DFT results

Compound & Space group & System & Method & Remark & Fermi contact term of the ¹¹⁹Sn hyperfine interaction [MHz] & Anisotropic part (A∥ − a)/2 of the ¹¹⁹Sn hyperfine interaction [MHz] \\
\hline
rutile SnO2 & P42/mnm & Mn on Sn's site, charge +1, spin 2, about C2v symmetry, nucleus: Sn with 6 O at 2.06 to 2.09 Å, 3.16 Å from the atom with the most spin, mean of 2 alike & DD-PBE0 on HSE06 geometries & the isotropic part lacks core polarization & -69.7 & -2.51 \\